Within PW91, B2NP [P3m1] (uniaxially strained by +3% along [0001]) is found to have a calculated band gap of 0.15 eV.
When O4SiZr (scheelite-type, I41/a) is measured, a = 4.73, c = 10.48 Å (high-pressure phase). When unstrained O4SiZr (reidite, scheelite type, I41/a) is measured, the density is 5.16 g/cm³. Within DFT (PBE), reidite (O4SiZr) [I41/a] ((001) in-plane biaxial strain of -0.5%) is found to have a lattice constant a of 4.748 Å, a lattice constant c of 10.67 Å, a density of 5.061 g/cm³, a mean distance to the nearest neighbour of 1.744 Å, a shortest distance from O to its first shell of neighbours of 1.663 Å and a longest distance from O to its first shell of neighbours of 1.663 Å.